Task: estimate the PBEsol result for an atomically thin sheet of TiSeTe.
Answer: mean nearest-neighbor separation 2.597 Å, separation of the outermost nuclei along the surface normal 3.292 Å, a 3.565 Å and ⟨d⟩ from the Ti site to its 6 NNs 2.640 Å